Computed values

Within optB86b-vdW on r2SCAN geometries, Hf on Ti's site in Ti2N (P42/mnm) (remark: not checked against measurements) is found to have a solution energy (against bulk Hf and bulk Ti) of 0.47 eV.
The bound C–vacancy pair, with the vacancy on the N site, in Ta$_4$N$_5$ (I4/m) (the lowest of the inequivalent N sites, C coordinated by 5 Ta, vacancy formation included, C referenced to diamond, removed N to the pure element) was studied in r2SCAN (remark: not checked against measurements), where its solution energy (without zero-point energy) equals 1.23 eV.